Zr₂Ti₃Ni₂ (C2/m, no. 12), (110) surface plane, 14.3 Å thin film
functional: r2SCAN meta-GGA
workfunction: 3.83 eV